SiH₂CH₃* fragmentation step giving CH₃* + SiH₂* on an Mo(110) slab
functional: r2SCAN+rVV10//rev-vdW-DF2
remark: the same calculation in rev-vdW-DF2 missed its lab check
activation energy from the adsorbed reactant: 1.08 eV

dissociation of adsorbed CH₃C(CH)CC(CH₂)CH₃ into adsorbed CH₃C(CH)CC(CH)CH₃ and H on Ru(101̄1)
functional: rev-vdW-DF2
remark: this method missed its lab check
activation energy from the adsorbed reactant: 0.43 eV

cyclo[CH(O)CHCHCHCHCH]_ad → CHCHCHCHCHCHO_ad on the (111) surface of Rh
functional: optB88-vdW//rev-vdW-DF2
remark: the same calculation in rev-vdW-DF2 missed its lab check
activation energy from the adsorbed reactant: 0.91 eV

the reaction CH3C* → CH2C* + H* on Si-terminated MnP-type RhSi(011) (axes b < a < c)
functional: r2SCAN+rVV10//rev-vdW-DF2
remark: the same calculation in rev-vdW-DF2 missed its lab check
activation energy from the adsorbed reactant: 0.55 eV

CCHCC* fragmentation step giving CHC* + C2* on an Ir(211) slab
functional: RPBE//rev-vdW-DF2
activation energy from the adsorbed reactant: 0.93 eV

CH₃OH(a) → CH₂OH(a) + H(a) on RhAl(110)-Al/Rh
functional: optB88-vdW//rev-vdW-DF2
remark: the same calculation in rev-vdW-DF2 missed its lab check
activation energy from the adsorbed reactant: 1.02 eV
E_TS − E(gas-phase reactant): 0.27 eV

elementary step Mo(OH)* → MoO* + H* on Si-terminated MoSi₂(101̄1) (hexagonal phase)
functional: RPBE//rev-vdW-DF2
activation energy from the adsorbed reactant: 1.01 eV

reaction Ti(N(CH3)2)2* → Ti(N(CH3)2)* + N(CH3)2* on Si-terminated C49-TiSi2(021) (axes a < c < b)
functional: rev-vdW-DF2
remark: this method missed its lab check
activation energy from the adsorbed reactant: 0.35 eV

reaction CCHCHC* → CHCHC* + C* on Al-terminated θ-CuAl₂(001)
functional: rev-vdW-DF2
remark: this method missed its lab check
activation energy from the adsorbed reactant: 1.20 eV

Ta(NH₂)* + HI* formation from Ta(NH₂)(HI)* on the (101̄1) plane of ε-TaN with a terminating N layer
functional: r2SCAN+rVV10//rev-vdW-DF2
remark: the same calculation in rev-vdW-DF2 missed its lab check
activation energy from the adsorbed reactant: 0.35 eV

the reaction SiHCl* → SiCl* + H* on Ru/Si-terminated CsCl-type RuSi(110)
functional: rev-vdW-DF2
remark: this method missed its lab check
activation energy from the adsorbed reactant: 0.33 eV